Task: estimate the DFT-PBEsol result for rhombohedral SnCdCl₆ (#148).
Answer: shear modulus (Hill average) 14.84 GPa, Young's modulus (Hill average) 37.52 GPa, elastic constant C11 40.99 GPa, elastic constant C12 12.46 GPa and elastic constant C13 20.65 GPa

Q: What does SevenNet-l3i5 (machine-learned potential) give for Li2CaMgF6 (R3)?
A: The shear modulus (Hill average) is 30.98 GPa, the Young's modulus (Hill average) is 77.31 GPa, the elastic constant C11 is 100.8 GPa, the elastic constant C12 is 36.63 GPa, the elastic constant C13 is 28.34 GPa and the elastic constant C33 is 76.90 GPa.

Q: What does PET-OMAD-S (machine-learned potential) give for rhombohedral Ge₂Sn₂S₃Se (#166)?
A: The shear modulus (Hill average) is 30.35 GPa, the Young's modulus (Hill average) is 78.25 GPa, the elastic constant C11 is 97.42 GPa, the elastic constant C12 is 29.46 GPa, the elastic constant C13 is 53.54 GPa and the elastic constant C33 is 93.31 GPa.

Q: What does MACE-MPA-0+D3(BJ) (machine-learned potential) give for monoclinic BiBr₂I (#12)?
A: The shear modulus (Hill average) is 4.74 GPa, the Young's modulus (Hill average) is 12.14 GPa and the Poisson's ratio (Hill average) is 0.282.